Computed values

Sn2Si4C5Ge (space group P3m1) by GGA-PBEsol -> D(E) averaged from about 0.4 eV below to about 0.4 eV above E_F 0.143 states/eV per atom
CSi3 (space group P-4m2) by GFN1-xTB (tight binding) -> elastic constant C44 89.30 GPa